Computed values

We ran HSE06 on r²SCAN+rVV10 geometries on wurtzite Al0.67Sc0.33N with Ca on 8.33% of the cation sites and O on 8.33% of the anion sites (fully relaxed, single Al28Sc16Ca4N44O4 SQS) (remark: this method missed its lab check) and found that its calculated Eg (counting any defect levels) is 4.30 eV.
We ran HSE06 on r²SCAN+rVV10 geometries on polar orthorhombic (Pca21) ZrO2 with La on 6.25% of the cation sites, Ti on 3.12% of the cation sites and compensating vacancies on 1.56% of the O sites (stress-free, one quasi-random Zr29La2TiO63 cell, uniform polarization reversal with the polar and spacer layers swapping roles) and found that its calculated Eg (at the transition state) is 4.83 eV.
We ran HSE06 on r²SCAN+rVV10 geometries on zinc blende ZnO doped with 16.7% Sr on the cation sites (fully relaxed, single Zn40Sr8O48 SQS) (remark: this method missed its lab check) and found that its calculated Eg (counting any defect levels) is 2.79 eV.
When polar Pca2₁ orthorhombic HfO2 ((111) layer biaxially strained by -1%) is calculated with r²SCAN (remark: not checked against measurements), the calculated Eg is 4.99 eV.
When rutile-phase TiO2 ((110) film clamped to the lattice of IrO2, space group Cmm2) is calculated with HSE06 on r²SCAN+rVV10 geometries (remark: not checked against measurements), the calculated Eg is 3.68 eV.
We ran HSE06 on r²SCAN+rVV10 geometries on wurtzite Al0.67Sc0.33N with Mg on 2.08% of the cation sites and Hf on 2.08% of the cation sites (stress-free, one quasi-random Al30Sc16HfMgN48 cell, lowest unconstrained path found for polarization reversal in 48 formula units) and found that its calculated Eg (at the transition state) is 2.79 eV.
When the 8-formula-unit SrTiO3 perovskite supercell with 7 Ca substituted for Sr (one quasi-random cell, stress-free, space group Pm) is calculated with HSE06 on r²SCAN+rVV10 geometries (remark: not checked against measurements), the calculated Eg is 3.94 eV.
When wurtzite GaN with Zn on 4.17% of the cation sites and Nb on 2.08% of the cation sites (stress-free, one quasi-random Ga45Zn2NbN48 cell) is calculated with r²SCAN (remark: the same calculation in HSE06 missed its lab check), the calculated Eg (counting any defect levels) is 2.14 eV.
We ran HSE06 on r²SCAN+rVV10 geometries on Hf0.5Zr0.5O2 + 9.38 at.% Sr (cation basis), orthorhombic Pbca, antipolar, with 4.69% of O sites empty to balance the dopant charge (fully relaxed, single Zr15Hf14Sr3O61 SQS) (remark: not checked against measurements) and found that its calculated Eg (counting any defect levels) is 5.50 eV.
When a 5-layer stack of BN in Ab Bc Ca Ab Ca stacking (site order: bottom to top, uppercase = anion) is calculated with optB86b-vdW (remark: not checked against measurements), the calculated Eg is 3.99 eV.
We ran r²SCAN+rVV10 on Mg/Ta co-doped rocksalt AlN with 33.3% Mg and 16.7% Ta on the cation sites (fully relaxed, single Al24Mg16Ta8N48 SQS) (remark: the same calculation in HSE06 missed its lab check) and found that its calculated Eg (counting any defect levels) is 1.41 eV.
We ran r²SCAN on tetragonal (P42/nmc) HfO2 doped with 6.25 at.% Ti (cation basis) (εxx = εyy = -1% referred to the polar phase's (111) plane, this phase's own lowest-energy orientation, one SQS realization, Hf30Ti2O64) (remark: not checked against measurements; the tetragonal cell is distorted, and is tetragonal only on average) and found that its calculated Eg (counting any defect levels) is 3.82 eV.
When polar o-phase HfO2 with Ce on 6.25% of cation sites, the dopants occupying neighbouring cation planes one after another, perpendicular to the Pca2_1 c axis (stress-free Hf30Ce2O64 supercell, lowest-barrier unconstrained polarization reversal pathway found in 32 f.u.) is calculated with HSE06 on r²SCAN+rVV10 geometries, the calculated Eg (at the transition state) is 3.98 eV.
We ran r²SCAN+rVV10 on Hf0.5Zr0.5O2:Y (Pca2₁, 12.5% cation-site substitution, 3.12% of O sites vacant for charge balance) ((001) thin film under +2% biaxial strain, one quasirandom Hf14Zr14Y4O62 supercell) (remark: not checked against measurements) and found that its calculated Eg (counting any defect levels) is 4.12 eV.
When tetragonal (P42/nmc) Hf0.5Zr0.5O2:Mg with Mg at a cation-site fraction of 3.12% and compensating V_O at an O-site fraction of 1.56% (fully relaxed, single Zr16Hf15MgO63 SQS) is calculated with LDA (remark: not checked against measurements), the calculated Eg (counting any defect levels) is 4.04 eV.
When monoclinic P21/c ZrO2 (unstrained) is calculated with HSE06, the calculated Eg is 5.30 eV.